ZnAl5S8 [I-4m2] / LDA / density of states within about 0.4 eV of the Fermi energy 0.171 states/eV per atom
Al2AsSb [R-3m], (010) surface, 7.6 Å film / HSE (remark: doubtful: it includes the strain energy of another functional's geometry) / surface energy γ 0.59 J/m²
Sc₂Fe₂CSn₂ [C2/m], (010) surface plane, 6.7 Å film / GGA-PBEsol / magnetic moment 0.32 μB per atom
BeHgS2 [R3m], (11-20) surface, 9.3 Å film / r²SCAN / surface energy γ 0.13 J/m²
LuSBr [Pmmn], P incorporated on the S sublattice, 1 in 8 / BEEF-vdW / total spin moment ms of the cell 0.999 μ_B / maximum site-projected spin moment 0.313 μ_B
ZrPtZnIn [F-43m], (110) surface plane, 6.9 Å film / HSE / vacuum work function 4.30 eV
Cu₂SnTe₃ [Cm], Bi incorporated on the Cu sublattice, 1 in 10 / r²SCAN+SOC / density of states within about 0.4 eV of the Fermi energy 0.292 states/eV per atom
Ni3In [P63/mmc], Au substituting for Ni, 1 in 18 / r²SCAN / energy of substitution 0.19 eV
Ti₂VGe₆ [C222] / PET-OMat-S (machine-learned potential) / volume 15.7 Å3/atom
FeCo₃B₄ [Pm] / r²SCAN / density of states within about 0.4 eV of the Fermi energy 0.449 states/eV per atom / spin polarisation near the Fermi level -24.10 % / maximum site-projected spin moment 1.719 μ_B
Hf₃ZrS₇Te [P3m1] / r²SCAN+D3(BJ) (remark: doubtful) / density of states within about 0.4 eV of the Fermi energy 0.161 states/eV per atom
CeCuOTe [P4/nmm], (101) surface, 11.1 Å film / GGA-PBEsol / average nearest-neighbor distance 2.395 Å / distance between the top and bottom atomic planes of the slab 10.89 Å / minimum nearest-neighbour distance 2.187 Å
MgYSc₄ [P4/mmm], (110) surface plane, 9.4 Å film / r²SCAN+D3(BJ)+SOC / density of states within about 0.2 eV of the Fermi energy 1.761 states/eV per atom
NbWMoSe₆ [Cm], Bi incorporated on the Se sublattice (site 3 of 6), 1 in 18 / HSE06+D3(BJ) / density of states within about 0.4 eV of the Fermi energy 0.257 states/eV per atom
Co4ZnGa3 [R-3m] / PBEsol+DMFT / largest screened d-shell local moment in the paramagnetic phase 0.126 μ_B / max. d-shell μ_inst 1.363 μ_B / quasiparticle mass enhancement 1/Z 1.462
ScRh3C [Pm-3m], neutral B interstitial, 35-atom cell, from the pure elements / r²SCAN / E_form 1.66 eV
LiGaSi₂O₆ clinopyroxene [C2/c], (001) surface plane, 7.4 Å film / r²SCAN / CBM depth below vacuum 3.71 eV
Sr4BiBr5 [C2/m], (100) surface, 9.2 Å film / GGA-PBEsol / calculated Eg^dir 1.363 eV
Hf₅Rh₄Zn [P4/mmm] / r²SCAN / density of states within about 0.4 eV of the Fermi energy 0.701 states/eV per atom
Au₅Cu [Amm2], (010) surface plane, 7.1 Å film / HSE / calculated E_gap 0.00 eV
In₅Ga₃NAs₇ [R3] / PET-OMat-S (machine-learned potential) / Hill shear modulus 23.60 GPa / Hill-averaged Young's modulus 61.31 GPa / C11 90.08 GPa / C12 41.89 GPa / C13 32.37 GPa / C33 70.39 GPa
VRuCoGa [F-43m], (110) surface plane, 4.1 Å film / r²SCAN (remark: doubtful) / magnetic moment 0.05 μB per atom
Co2Se3, (0001) film, about 10 Å thick / r²SCAN (remark: doubtful: the cells may differ in a second way, such as a distortion that only some of them made, so their differences needn't come from the stated change) / vacuum work function 4.79 eV
Ti4FeRu3Al8 [P-43m] / r²SCAN / volume 14.1 Å3/atom